Simulation summary

With transition-state theory on HSE06-D3(BJ)//r2SCAN+rVV10 with a CCSD(T) cluster correction, we obtain for the reaction H2S(g) → SH* + H* (dissociative adsorption) at the two atoms of one dimer (bare Si and bare Si) on otherwise H-covered Si(001)-2×1 (2.36 nm² cell) (remark: r2SCAN+rVV10 missed its lab check on barriers) a log rate (base 10, s⁻¹ per free site) with the gas at 1 Torr as the initial state, at 600 °C of 4.6, a log rate (base 10, s⁻¹ per free site) with the gas at 1 Torr as the initial state, at 800 °C of 4.2, a log rate (base 10, s⁻¹ per free site) with the gas at 1 Torr as the initial state, at 1000 °C of 4.0, a log10 of the rate constant in s⁻¹ from the adsorbed state at 400 °C of 11.0, a log10 of the rate constant in s⁻¹ from the adsorbed state at 600 °C of 11.2 and a log10 of the rate constant in s⁻¹ from the adsorbed state at 800 °C of 11.3.